DFT results

A surface Ti atom (bonded to 3 N, and to N of the adsorbate; 0.7 Å above the adsorbate-free surface's top heavy atom) beside intact adsorbed NH2 on (111) surface of TiN with a full NH overlayer where the next nitrogen layer would lie (1.08 nm⁻² coverage) was studied in r2SCAN ΔSCF on r2SCAN+rVV10 geometries (remark: its lab check passed, but had no case like this; an idealized termination; its calibration, in a metal, may not carry over; at best metastable, as a reacted form is lower; a bond of the surface opens), where its EB(Ti 2p3/2) (EF = 0, calibrated to one experimental line) equals 455.59 eV.

A surface Ti atom (bonded to 5 O, and to C of the adsorbate; 0.9 Å below the adsorbate-free surface's top heavy atom) beside the adsorbed product of the step ZnEt2 → ZnEt* + Et* on bare (110) surface of rutile TiO2 (0.87 nm⁻² coverage) was studied in PBEsol ΔSCF on r2SCAN+rVV10 geometries (remark: its lab check passed, but had no case like this; its calibration, in a metal, may not carry over; the product may have lower forms; less sure, as electrons probably drifted into a level that the hole pulls down; less sure for a transition metal in a compound), where its Ti 2p3/2 BE (vs. E_vac of the adsorbate-free surface, one-point calibration to experiment) equals 462.89 eV.

A surface Ti atom (bonded to H and 8 Si; level with the adsorbate-free surface's top heavy atom) beside intact adsorbed SiH3(NiPr2) on bare C54-TiSi2(001) (coverage 0.64 per nm²) was studied in PBEsol ΔSCF on r2SCAN+rVV10 geometries (remark: its lab check passed, but had no case like this; the thin slab distorts; the surface is metastable, as it has a lower form; its calibration, in a metal, may not carry over; a bond of the surface opens), where its EB(Ti 2p3/2) (EF = 0, calibrated to one experimental line) equals 453.76 eV.

Within PBEsol ΔSCF on r2SCAN+rVV10 geometries, a Ti atom (in C9H21O3Ti; bonded to 3 O, and to O of the surface) of the adsorbed product of the step O-H* + Ti(OiPr)4 → O-Ti(OiPr)3* + iPrOH on hydroxylated bixbyite In2O3(111) surface with 3.4 bridging OH groups per nm² (0.56 nm⁻² coverage) (remark: its lab check passed, but had no case like this; its calibration, in a metal, may not carry over; the product may have lower forms; less sure for a transition metal in a compound) is found to have a Ti 2p3/2 BE (vs. E_vac of the adsorbate-free surface, one-point calibration to experiment) of 461.10 eV.